Formula & Symmetry & Functional & Result \\
\hline
CsK$_2$Au$_3$Br$_6$ & C2/m & HSE & polycrystalline shear modulus in the Voigt-Reuss-Hill approximation 1.08 GPa; Hill-averaged Young's modulus 3.10 GPa; highest Γ-point phonon frequency of the simulation cell 246.2 cm⁻¹; excess enthalpy over a mechanical mixture of R-3m KAuBr$_2$ and R-3m CsAuBr$_2$ 1.572 meV/atom; Voigt-Reuss-Hill Poisson ratio ν$_{VRH}$ 0.432; v$_L$ (polycrystal) 1.596 km/s \\
Na$_2$CdZnP$_2$ & P-6m2 & PET-OMat-S (machine-learned potential) & polycrystalline shear modulus in the Voigt-Reuss-Hill approximation 19.79 GPa; Hill-averaged Young's modulus 49.82 GPa; elastic tensor component C$_{11}$ 114.5 GPa; elastic tensor component C$_{12}$ 55.32 GPa; elastic tensor component C$_{13}$ 9.00 GPa; elastic tensor component C$_{33}$ 27.78 GPa \\
ScAlTa$_2$O$_8$ & P2/m & MACE-MPA-0 (machine-learned potential) & polycrystalline shear modulus in the Voigt-Reuss-Hill approximation 102.0 GPa; Hill-averaged Young's modulus 261.8 GPa; Voigt-Reuss-Hill Poisson ratio ν$_{VRH}$ 0.283; v$_L$ (polycrystal) 7.019 km/s; v$_t$ (polycrystal) 3.863 km/s; Debye temperature from elastic constants 570.1 K \\
Nb5MoC3N3 & P3m1 & PET-OMAD-S (machine-learned potential) & polycrystalline shear modulus in the Voigt-Reuss-Hill approximation 163.9 GPa; Hill-averaged Young's modulus 416.4 GPa; elastic tensor component C$_{11}$ 527.2 GPa; elastic tensor component C$_{12}$ 201.3 GPa; elastic tensor component C$_{13}$ 173.6 GPa; elastic tensor component C$_{33}$ 571.1 GPa \\
Cu2MgSiS4 & Pc & PET-OMat-S (machine-learned potential) & polycrystalline shear modulus in the Voigt-Reuss-Hill approximation 27.59 GPa; Hill-averaged Young's modulus 73.50 GPa; Voigt-Reuss-Hill Poisson ratio ν$_{VRH}$ 0.332; v$_L$ (polycrystal) 5.714 km/s; v$_t$ (polycrystal) 2.865 km/s; Debye temperature from elastic constants 358.5 K \\
In$_2$Al$_4$Se$_5$S & Cm & PET-OMat-S+D3(BJ) (machine-learned potential) & polycrystalline shear modulus in the Voigt-Reuss-Hill approximation 14.24 GPa; Hill-averaged Young's modulus 35.67 GPa; highest Γ-point phonon frequency of the simulation cell 435.7 cm⁻¹; excess enthalpy over a mechanical mixture of C2/m InAl$_2$S$_3$ and C2/m InAl$_2$Se$_3$ -4.230 meV/atom; Voigt-Reuss-Hill Poisson ratio ν$_{VRH}$ 0.253 \\
CsGaSe$_2$ & C2/c & PET-OMat-S+D3(BJ) (machine-learned potential) & polycrystalline shear modulus in the Voigt-Reuss-Hill approximation 7.23 GPa; Hill-averaged Young's modulus 18.62 GPa; Voigt-Reuss-Hill Poisson ratio ν$_{VRH}$ 0.287; v$_L$ (polycrystal) 2.338 km/s; v$_t$ (polycrystal) 1.277 km/s; Debye temperature from elastic constants 131.2 K \\
lead zirconium oxide & R3c & PET-OMAD-S (machine-learned potential) & polycrystalline shear modulus in the Voigt-Reuss-Hill approximation 53.64 GPa; Hill-averaged Young's modulus 138.6 GPa; elastic tensor component C$_{11}$ 208.1 GPa; elastic tensor component C$_{12}$ 99.40 GPa; elastic tensor component C$_{13}$ 61.14 GPa; elastic tensor component C$_{33}$ 158.3 GPa \\
Nb$_3$Cu$_2$AuZn$_6$ & Cmmm & MACE-MPA-0 (machine-learned potential) & polycrystalline shear modulus in the Voigt-Reuss-Hill approximation 52.11 GPa; Hill-averaged Young's modulus 138.9 GPa; highest Γ-point phonon frequency of the simulation cell 217.3 cm⁻¹; excess enthalpy over a mechanical mixture of P4/mmm NbCuZn$_2$ and P4/mmm NbAuZn$_2$ -5.659 meV/atom; Voigt-Reuss-Hill Poisson ratio ν$_{VRH}$ 0.333; v$_L$ (polycrystal) 4.773 km/s \\
TiNbAgAl$_5$ & P4/mmm & PET-OMat-S (machine-learned potential) & polycrystalline shear modulus in the Voigt-Reuss-Hill approximation 65.95 GPa; Hill-averaged Young's modulus 165.5 GPa; elastic tensor component C$_{11}$ 181.4 GPa; elastic tensor component C$_{12}$ 103.7 GPa; elastic tensor component C$_{13}$ 61.39 GPa; elastic tensor component C$_{33}$ 198.1 GPa \\
InAl2SbAs2 & P3m1 & PET-OMAD-S (machine-learned potential) & polycrystalline shear modulus in the Voigt-Reuss-Hill approximation 28.56 GPa; Hill-averaged Young's modulus 73.20 GPa; elastic tensor component C$_{11}$ 99.20 GPa; elastic tensor component C$_{12}$ 36.18 GPa; elastic tensor component C$_{13}$ 30.66 GPa; elastic tensor component C$_{33}$ 108.7 GPa \\
Pb$_5$SnS$_5$Te & P3m1 & rVV10 & polycrystalline shear modulus in the Voigt-Reuss-Hill approximation 17.55 GPa; Hill-averaged Young's modulus 44.97 GPa; elastic tensor component C$_{11}$ 59.50 GPa; elastic tensor component C$_{12}$ 28.58 GPa; elastic tensor component C$_{13}$ 22.06 GPa; elastic tensor component C$_{33}$ 47.51 GPa \\
SrCaAg4S4 & C2/m & PET-OMAD-S+D3(BJ) (machine-learned potential) & polycrystalline shear modulus in the Voigt-Reuss-Hill approximation 28.14 GPa; Hill-averaged Young's modulus 74.92 GPa; Voigt-Reuss-Hill Poisson ratio ν$_{VRH}$ 0.331; v$_L$ (polycrystal) 4.379 km/s; v$_t$ (polycrystal) 2.200 km/s; Debye temperature from elastic constants 272.3 K \\
MgHfZrPd & P4mm & PET-OMat-S (machine-learned potential) & polycrystalline shear modulus in the Voigt-Reuss-Hill approximation 35.26 GPa; Hill-averaged Young's modulus 91.84 GPa; elastic tensor component C$_{11}$ 135.4 GPa; elastic tensor component C$_{12}$ 58.16 GPa; elastic tensor component C$_{13}$ 67.64 GPa; elastic tensor component C$_{33}$ 74.98 GPa \\
Hg$_2$Cd$_3$S$_4$Se & R3m & PET-OMat-S (machine-learned potential) & polycrystalline shear modulus in the Voigt-Reuss-Hill approximation 16.62 GPa; Hill-averaged Young's modulus 44.88 GPa; elastic tensor component C$_{11}$ 73.43 GPa; elastic tensor component C$_{12}$ 41.49 GPa; elastic tensor component C$_{13}$ 34.14 GPa; elastic tensor component C$_{33}$ 81.75 GPa \\
ZnSiS$_3$ & R-3 & SevenNet-l3i5 (machine-learned potential) & polycrystalline shear modulus in the Voigt-Reuss-Hill approximation 13.53 GPa; Hill-averaged Young's modulus 35.21 GPa; elastic tensor component C$_{11}$ 141.9 GPa; elastic tensor component C$_{12}$ 63.51 GPa; elastic tensor component C$_{13}$ 2.82 GPa; elastic tensor component C$_{33}$ 11.41 GPa \\